CNNbZr [R3m] (using the TiNbCN cell parameters) was studied in optB88-vdW, where its D(E) averaged from about 0.2 eV below to about 0.2 eV above E<sub>F</sub> equals 0.291 states/eV per atom and its Fermi velocity averaged over the Fermi surface equals 7.427 10⁵ m/s.

As<sub>2</sub>MoSc [P-6m2] (under 7.5 GPa pressure) was studied in PET-OMat-S (machine-learned potential), where its volume equals 17.7 Å^3/atom.